Compound; Space group; Theory; Result
tetragonal WAlInO₆; P4₂nm; r²SCAN; volume 10.9 Å³/atom
orthorhombic KMoO₆As; Fddd; r²SCAN; calculated Kane energy of the transition across the least direct gap 0.00 eV
orthorhombic TiRa₂O₄; Cmcm; r²SCAN+rVV10; formation energy -3.22 eV/atom
trigonal Zr₃CN₂; P3̄m1; GGA-PBEsol; volume 12.1 Å³/atom